{"compound": "ordered In0.5Ga1.5BN3", "space_group": "P3m1", "method": "optB88-vdW", "CBM effective mass [m_0]": 0.27}
{"compound": "AlB4N5", "space_group": "R3m", "method": "GFN1-xTB (tight binding)", "V/N [A^3/atom]": 7}
{"compound": "TaW3S8", "space_group": "P-6m2", "method": "PBE", "electronic density of states near the Fermi level (within about 0.4 eV) [states/eV per atom]": 0.174}
{"compound": "CoPdGe", "space_group": "P4/nmm", "system": "fixed TiPdGe cell", "method": "LDA", "electronic density of states near the Fermi level (within about 0.2 eV) [states/eV per atom]": 1.161, "spin polarization around the Fermi energy [%]": -69.23, "largest single-site spin moment (m_max) [μ_B]": 0.676}
{"compound": "CuPt-ordered InP0.5As0.5", "space_group": "R3m", "system": "under biaxial strain of +2% in the (0001) plane, other dimensions fixed", "method": "PBEsol", "remark": "without LO-TO splitting", "ω_max(Γ) [cm^-1]": 292}
{"compound": "RuNi2Sn", "space_group": "Fm-3m", "method": "PBEsol", "remark": "doubtful: it includes the strain energy of another functional's geometry", "formation energy per atom [eV per atom]": 0.1}
{"compound": "MgCdPI", "space_group": "P3m1", "system": "-0.5% equibiaxial strain in (0001)", "method": "LDA", "remark": "without LO-TO splitting", "ω_max(Γ) [cm^-1]": 400}
{"compound": "ZrTi2N3", "space_group": "Immm", "system": "under biaxial strain of +1% in the (010) plane, other dimensions fixed", "method": "PBE", "electronic density of states near the Fermi level (within about 0.2 eV) [states/eV per atom]": 0.437, "ΔE vs. the undeformed cell [meV per atom]": 3.942, "average in-plane stress (tensile positive) [GPa]": 5.961}